SnS in P4/m, Te substituting for S (site 1 of 2), 1 in 16
functional: HSE06 hybrid DFT
calculated widest gap in the density of states around E_F: 0.891 eV
calculated energy separation between the highest filled and lowest empty states: 0.891 eV
experimental value: undoped SnS (herzenbergite, Pnma): band gap 1.1 eV (indirect)

InGa₄As₂Sb₃ in R3m, rhombohedral, Ge atom occupying a Sb lattice site (Ge_Sb) (site 3 of 3), 1 out of 9
functional: HSE06 hybrid DFT
remark: doubtful: it includes the strain energy of another functional's geometry
ΔE_sub: 0.93 eV

Ti₅MoN₆ in I4/mmm, tetragonal
functional: vdW-DF-C09
calculated band-gap energy: 0.00 eV

MoI3 in Pmmn, neutral Mo interstitial, 32-atom cell, Mo-rich
functional: rVV10
ΔE_f: 2.02 eV